First-principles data

Calculations on tetragonal intermetallic TiRu₂Ga₂ in I4/mmm with r²SCAN yield a calculated band gap of 0.0 eV. With HSE06, we obtain for rhombohedral ordered GaSe₀.₅S₀.₅ in R3m a calculated band gap of 2.3 eV. Calculations on tetragonal intermetallic VNi in P4/mmm with r²SCAN yield a calculated band gap of 0.0 eV. With r²SCAN, we obtain for rhombohedral cesium lead titanium oxide Cs₂PbTiO₄ in R3̄m a calculated band gap of 4.1 eV. Calculations on triclinic Zn₈Ge₆IrNbO₂₄ in P1̄ (ISPIN = 1) with r2SCANh yield a calculated band gap of 1.9 eV. Calculations on trigonal Ba₂(SO₄)₂·H₂O in P3₁ with HSE06 yield a calculated band gap of 7.4 eV. With r2SCAN+rVV10, we obtain for NiRhTe in P4/nmm a calculated band gap of 0.0 eV. Calculations on tetragonal bismuth indium oxide BiInO₃ in I4/m with HSE06 yield a calculated band gap of 3.6 eV. Calculations on tetragonal CsRaBiTeO₆ in P4₂/mmc with an optimally tuned hybrid with spin-orbit coupling yield a calculated band gap of 2.3 eV. With HSE06, we obtain for orthorhombic Li₂Ca₄SiTe₃ in Pmmn a calculated band gap of 1.3 eV. Calculations on CuMg14AlO16 in Pmmm with r²SCAN yield a calculated band gap of 1.2 eV. With HSE06, we obtain for hexagonal barium niobium oxide Ba₄Nb₂O₉ in P6₃/m a calculated band gap of 5.2 eV.